Simulation summary

Formula, Symmetry, Method, Calculated VBM–CBM gap [eV]
Rb3SF, Pm-3m, hybrid DFT (HSE06), 3.01